DFT results

tetragonal ThCs$_{2}$Br$_{5}$I in #107, neutral H in an interstitial position, 36-atom cell, from the pure elements / DFT-HSE06 / defect formation energy 2.34 eV
Ti5Ga2Sn in Fmmm / DFT (LDA) / near-Fermi-level density of states (DOS, window half-width ≈ 0.4 eV) 1.287 states/eV per atom
orthorhombic Pt$_{5}$Al intermetallic in #65, (010) surface, 11.7 Å film / MEAM (force field) / γ$_{surf}$ 2.33 J m⁻²
dreyerite (bismuth vanadium tetraoxide), Er dopant on a Bi site, 1 in 6 / DFT-PBEsol / net spin magnetic moment per cell 3 μB / max. atomic spin moment m$_{s}$ 2.867 μB
V2Mo5 in C2/m / DFT-HSE06 / calculated energy gap 0.00 eV
tetragonal NbZn$_{2}$Ga intermetallic in #123, neutral Ga vacancy, 32-atom cell, from the pure elements / optB88-vdW (remark: doubtful: it includes the strain energy of another functional's geometry) / defect formation energy 1.47 eV
rhombohedral BaMg$_{2}$Ag$_{4}$Zn intermetallic in #166, (11$\bar{2}$0) surface, 6.9 Å film / DFT-r2SCAN / γ$_{surf}$ 0.71 J m⁻²
tetragonal zirconium silicide Zr$_{8}$Si(001) slab in #139, 8.4 Å film / rMS-RPBEl / near-Fermi-level density of states (DOS, window half-width ≈ 0.2 eV) 1.352 states/eV per atom